## Si(100)-(2×1), with one Br on each dimer atom, one impact of a neutral 15 eV Ar atom, incident along the normal, aimed at a point 0.1 Å from the highest atom, which is Br, on a line that passes 0.10 Å from Br 2.1 Å above the top and 0.70 Å from Si at the top, slab at 0 K, depths below the host's highest atom, negative above it
r2SCAN molecular dynamics results
remark: one trajectory, not a mean
kinetic energy of the projectile at t = 1.3 fs: 15.01 eV
kinetic energy of the projectile at t = 8.9 fs: 14.98 eV
kinetic energy of the projectile at t = 16.6 fs: 14.38 eV
kinetic energy of the projectile at t = 24.8 fs: 9.89 eV
kinetic energy of the projectile at t = 33 fs: 0.80 eV
kinetic energy of the projectile at t = 48.1 fs: 2.60 eV